DFT results

rev-vdW-DF2 run on Hf(NH2)CpCl3 adsorbed on Hf/N-terminated HfN(100) finished: shortest bond from adsorbate Hf to surface Hf = 3.71 Å, shortest bond from adsorbate Cl to surface Hf = 2.61 Å, shortest bond from adsorbate N to surface Hf = 2.29 Å, longest Hf-C bond length within the adsorbate = 2.54 Å, C-C bond length within the adsorbate = 1.42 Å, longest Hf-Cl bond length within the adsorbate = 2.57 Å